Computed values

lanthanum iridium silicide (La2IrSi3) [Fmmm] by r²SCAN → La 5d orbital occupancy per atom 2.1, barycentre of the filled part of the La 5d band referenced to the Fermi energy -2.51 eV, La 4f orbital occupancy per atom 0.2, barycentre of the filled part of the La 4f band referenced to the Fermi energy -1.73 eV, Ir 5d orbital occupancy per atom 8.1, barycentre of the filled part of the Ir 5d band referenced to the Fermi energy -2.64 eV
C12H11ClO4S [P-1] by r²SCAN+rVV10 → S 3p orbital occupancy per atom 2.8, occupied S 3p band center relative to the valence band maximum -4.95 eV, Cl 3p orbital occupancy per atom 5.1, occupied Cl 3p band center relative to the valence band maximum -3.28 eV
intermetallic LaAgZn2 [F-43m] by r²SCAN → La 5d orbital occupancy per atom 3.2, barycentre of the filled part of the La 5d band referenced to the Fermi energy -1.89 eV, La 4f orbital occupancy per atom 0.2, barycentre of the filled part of the La 4f band referenced to the Fermi energy -1.90 eV, Ag 4d orbital occupancy per atom 9.7, barycentre of the filled part of the Ag 4d band referenced to the Fermi energy -4.99 eV
intermetallic FeNiZn2 [P4/mmm] by r²SCAN → Fe 3d orbital occupancy per atom 6.9, barycentre of the filled part of the Fe 3d band referenced to the Fermi energy -2.72 eV, Ni 3d orbital occupancy per atom 9.1, barycentre of the filled part of the Ni 3d band referenced to the Fermi energy -1.76 eV, Zn 3d orbital occupancy per atom 10, barycentre of the filled part of the Zn 3d band referenced to the Fermi energy -7.53 eV
intermetallic NiPd3Sn6 [P2_1/c] by r²SCAN → Ni 3d orbital occupancy per atom 8.9, barycentre of the filled part of the Ni 3d band referenced to the Fermi energy -2.15 eV, Pd 4d orbital occupancy per atom 9.3, barycentre of the filled part of the Pd 4d band referenced to the Fermi energy -3.53 eV, Sn 5s orbital occupancy per atom 1.5, barycentre of the filled part of the Sn 5s band referenced to the Fermi energy -7.24 eV
CdK2Br2F2 [I4/mmm] by r²SCAN+rVV10 → F 2p orbital occupancy per atom 5.8, occupied F 2p band center relative to the valence band maximum -2.71 eV
C8H8BrNO4S [P-1] by r²SCAN+rVV10 → N 2p orbital occupancy per atom 4.0, occupied N 2p band center relative to the valence band maximum -4.66 eV, S 3p orbital occupancy per atom 1.6, occupied S 3p band center relative to the valence band maximum -7.05 eV, Br 4p orbital occupancy per atom 5.0, occupied Br 4p band center relative to the valence band maximum -2.00 eV
CsMgTiI6 [C2] by r²SCAN+U+rVV10 → Cs 5p orbital occupancy per atom 6.0, occupied Cs 5p band center relative to the valence band maximum -7.84 eV, Ti 3d orbital occupancy per atom 2.5, occupied Ti 3d band center relative to the valence band maximum -1.60 eV, I 5p orbital occupancy per atom 5.5, occupied I 5p band center relative to the valence band maximum -1.73 eV